DFT results

Si3GeO8 [P3m1] by DFT (PBE) (remark: doubtful: the cell and its end members may not have kept one structure) -> energy of mixing from SiO2 and GeO2 in the P63/mmc structure 11.36 meV/atom